1. TaNb2Mo5 (space group I4/mmm), neutral H interstitial, 32-atom cell, from the pure elements: DFT-PBEsol formation energy -0.08 eV
2. BeSnSb2 (space group I-42d), (110) surface, 6.4 Å film: DFT-PBEsol computed VBM–CBM gap 0.00 eV
3. Mo4Ni3 (space group Cmmm), Cr substituting for Mo (15-fold site), 1 in 16: DFT-r2SCAN unit-cell edge length a 4.729 Å, cell length b 8.195 Å, lattice parameter c 4.794 Å, average nearest-neighbor distance at the 15-coordinate dopant site 2.827 Å, volumetric strain based on volume per atom 0.034 %
4. Zr6S3Se8Cl, freestanding sheet, middle dopant pair: DFT-PBEsol unit-cell edge length a 12.77 Å, cell length b 22.10 Å, thickness d from the bottommost to the topmost atom 3.299 Å, minimum Cl–Cl separation 6.367 Å
5. FeZn2Al6 (space group P31m), Cd substituting for Zn, 1 in 12: r2SCAN+SOC (remark: doubtful: it includes the strain energy of another functional's geometry) ΔE_sub 0.73 eV
6. Th2NSbO (space group I-4m2), (100) surface, 6.0 Å film: DFT-r2SCAN (remark: doubtful: it includes the strain energy of another functional's geometry) surface energy σ 1.47 J m-2
7. BaPt3 (space group R-3m, rhombohedral), (11-20)-oriented surface, slab thickness = 9.1 Å: HSEsol+SOC density of electronic states g(E) within roughly 0.2 eV on either side of the Fermi level 0.552 states/eV per atom
8. PtAu2Cu4 (space group I4/mmm, tetragonal), neutral copper antisite on the gold site, 28 atoms per supercell: r2SCAN+SOC density of electronic states g(E) within roughly 0.4 eV on either side of the Fermi level 0.331 states/eV per atom